Computed values

r²SCAN+rVV10 predicts that LaVS$_4$ (P2$_1$/c) has a density ρ of 4.38 g cm⁻³, a decomposition energy ΔE$_d$ (compound minus competing phases) of 89 meV per atom and a cohesive energy (E$_{coh}$) of 5.11 eV/atom. r²SCAN predicts that BaTaAg (P2$_1$/m) has a net magnetic moment μ of 0.00 μ_B/atom.